Ga6Te4SeS, ultrathin sheet; HSE; a-axis lattice constant: 3.976 Å; b: 22.93 Å; separation of the outermost nuclei along the surface normal: 5.521 Å
palmierite-type Nb2Ba3O8 (space group R-3m), hydrogen substituting for oxygen (2-fold site), on 1 of 16 sublattice sites; r²SCAN; a-axis lattice constant: 6.072 Å; unit cell dimension c: 21.31 Å; avg. dopant–NN distance: 1.842 Å; change in cell volume per atom: 0.106 %
dinickel boride (Ni2B) (space group I4/mcm), aluminum substituting for boron, dopant: Al, 12.5%; r²SCAN; a-axis lattice constant: 5.012 Å; unit cell dimension c: 4.263 Å; ⟨d⟩ from the doped site to its 10 NNs: 2.268 Å; change in cell volume per atom: 4.683 %
TiHf6N7 (space group I4/mmm), zirconium substituting for hafnium (site 1 of 3), dopant: Zr, 8.33%; r²SCAN; a-axis lattice constant: 3.180 Å; unit cell dimension c: 31.51 Å; ⟨d⟩ from the doped site to its 6 NNs: 2.253 Å; change in cell volume per atom: 0.271 %
Al3ZnTi2, (100) surface slab, ca. 8 Å thick, in the ordered crystal's own setting; GGA-PBEsol; a-axis lattice constant: 3.972 Å; b: 12.01 Å; ⟨d_NN⟩: 2.709 Å; separation of the outermost nuclei along the surface normal: 5.787 Å
SnSi6C7 (space group R3); r²SCAN; a-axis lattice constant: 8.322 Å; unit cell dimension c: 7.711 Å
CsCl-type nickel monoaluminide, tantalum substituting for nickel, on 1 of 16 sublattice sites; r²SCAN; a-axis lattice constant: 2.894 Å; ⟨d⟩ from the doped site to its 8 NNs: 2.618 Å; change in cell volume per atom: 3.223 %
GaIr3La2 (space group R-3m), platinum substituting for iridium, on 1 of 12 sublattice sites; r²SCAN; a-axis lattice constant: 5.708 Å; unit cell dimension c: 12.27 Å; ⟨d⟩ from the doped site to its 12 NNs: 2.996 Å; change in cell volume per atom: 0.349 %
AlB2-type molybdenum diboride, nitrogen substituting for boron, on 1 of 16 sublattice sites; r²SCAN; a-axis lattice constant: 3.007 Å; unit cell dimension c: 3.428 Å; ⟨d⟩ from the doped site to its 3 NNs: 1.651 Å; change in cell volume per atom: 2.472 %
Sn3ZnO4 (space group Amm2); r2SCAN+D3(BJ); a-axis lattice constant: 3.819 Å; b: 7.532 Å; unit cell dimension c: 19.03 Å
rhombohedral vanadium sesquioxide, zirconium substituting for vanadium, on 1 of 16 sublattice sites; r²SCAN; a-axis lattice constant: 5.022 Å; unit cell dimension c: 14.04 Å; ⟨d⟩ from the doped site to its 6 NNs: 2.097 Å; change in cell volume per atom: 2.160 %
CuBS2 (space group I-42d), In substituting for B, 1 in 8; r²SCAN; a-axis lattice constant: 5.042 Å; unit cell dimension c: 9.356 Å; ⟨d⟩ from the doped site to its 4 NNs: 2.395 Å; change in cell volume per atom: 5.641 %
Sm2CN2O2, (11-20) surface slab, film thickness ~10 Å; GGA-PBEsol; a-axis lattice constant: 6.570 Å; b: 8.137 Å; ⟨d_NN⟩: 1.794 Å; separation of the outermost nuclei along the surface normal: 7.499 Å
AlInSe2 (space group P-1); GGA-PBEsol; a-axis lattice constant: 6.141 Å; b: 6.292 Å; unit cell dimension c: 6.856 Å; ρ: 4.814 g/cm3; ⟨d_NN⟩: 2.563 Å; minimum distance between any two atoms: 2.404 Å
ZrHfSeTe3 (space group Cm), arsenic substituting for tellurium (site 2 of 3), on 1 of 18 sublattice sites; r2SCAN+D3(BJ); a-axis lattice constant: 14.90 Å; b: 3.906 Å; unit cell dimension c: 6.782 Å; ⟨d⟩ from the doped site to its 3 NNs: 2.617 Å; change in cell volume per atom: -1.414 %
FeLiCsS2 (space group Cmme), phosphorus substituting for sulfur, on 1 of 12 sublattice sites; r²SCAN; a-axis lattice constant: 5.624 Å; b: 14.18 Å; unit cell dimension c: 5.863 Å; ⟨d⟩ from the doped site to its 4 NNs: 2.410 Å; change in cell volume per atom: 0.100 %
β-GaS (space group P63/mmc), Fe substituting for Ga, 1 in 16; r2SCAN+rVV10; a-axis lattice constant: 3.589 Å; unit cell dimension c: 15.41 Å; ⟨d⟩ from the doped site to its 4 NNs: 2.337 Å; change in cell volume per atom: -0.156 %
Pt7Rh5 (space group C2/m), palladium substituting for platinum (next to 6 Pt and 6 Rh), on 1 of 21 sublattice sites; r²SCAN; a-axis lattice constant: 11.66 Å; b: 3.867 Å; unit cell dimension c: 8.704 Å; ⟨d⟩ from the doped site to its 12 NNs: 2.748 Å; change in cell volume per atom: -0.085 %
PH4I (space group P4/nmm), antimony substituting for phosphorus, on 1 of 8 sublattice sites; r2SCAN+D3(BJ); a-axis lattice constant: 6.291 Å; unit cell dimension c: 4.674 Å; ⟨d⟩ from the doped site to its 4 NNs: 1.688 Å; change in cell volume per atom: 2.158 %
CrMgRbF6 (space group P312), nickel substituting for chromium, on 1 of 6 sublattice sites; r²SCAN; a-axis lattice constant: 5.216 Å; unit cell dimension c: 6.111 Å; change in cell volume per atom: -0.132 %
ZnCo4Hf5 (space group P4/mmm); GGA-PBEsol; a-axis lattice constant: 3.141 Å; unit cell dimension c: 15.77 Å; ρ: 12.74 g/cm3; ⟨d_NN⟩: 2.710 Å; minimum distance between any two atoms: 2.689 Å
Al5AsSb4 (space group Imm2); r²SCAN; a-axis lattice constant: 4.300 Å; b: 21.50 Å; unit cell dimension c: 6.066 Å
InSc2YN4 (space group P2/m); r²SCAN; a-axis lattice constant: 5.665 Å; b: 3.297 Å; unit cell dimension c: 5.725 Å
AgIn5Sb (space group I4mm); GGA-PBEsol; a-axis lattice constant: 3.292 Å; unit cell dimension c: 31.30 Å; ρ: 7.867 g/cm3; ⟨d_NN⟩: 3.158 Å; minimum distance between any two atoms: 2.975 Å
low-pressure magnesium boron nitride, tellurium substituting for boron, on 1 of 6 sublattice sites; HSE; a-axis lattice constant: 3.561 Å; unit cell dimension c: 16.33 Å; ⟨d⟩ from the doped site to its 2 NNs: 1.938 Å; change in cell volume per atom: 3.444 %
Ra2TlTaO6 (space group Fm-3m); HSE; a-axis lattice constant: 8.487 Å; ρ: 10.14 g/cm3; ⟨d_NN⟩: 2.219 Å; minimum distance between any two atoms: 1.990 Å
Pt8Co7Fe (space group C2/m), ruthenium substituting for cobalt (site 4 of 4), on 1 of 21 sublattice sites; r²SCAN; a-axis lattice constant: 8.395 Å; b: 3.806 Å; unit cell dimension c: 13.64 Å; ⟨d⟩ from the doped site to its 12 NNs: 2.688 Å; change in cell volume per atom: 0.827 %
Pd5V (space group Cmmm); r²SCAN; a-axis lattice constant: 3.887 Å; b: 11.65 Å; unit cell dimension c: 3.899 Å; ρ: 10.97 g/cm3; ⟨d_NN⟩: 2.710 Å; average distance from V to its 12 nearest neighbors: 2.728 Å
GaMnGe (space group P4/nmm), iron substituting for manganese, on 1 of 8 sublattice sites; r²SCAN; a-axis lattice constant: 4.013 Å; unit cell dimension c: 5.892 Å; ⟨d⟩ from the doped site to its 12 NNs: 2.679 Å; change in cell volume per atom: -1.165 %
Nb6O (space group C2/m), N substituting for O, 1 in 4; r²SCAN; a-axis lattice constant: 4.900 Å; b: 9.663 Å; unit cell dimension c: 4.889 Å; ⟨d⟩ from the doped site to its 6 NNs: 2.170 Å; change in cell volume per atom: 0.033 %
SnThI6 (space group P-31c); r²SCAN; a-axis lattice constant: 7.688 Å; unit cell dimension c: 14.16 Å
La4GeAs2 (space group I-42d), silicon substituting for germanium, on 1 of 4 sublattice sites; r²SCAN; a-axis lattice constant: 9.281 Å; unit cell dimension c: 9.271 Å; ⟨d⟩ from the doped site to its 8 NNs: 3.199 Å; change in cell volume per atom: -0.111 %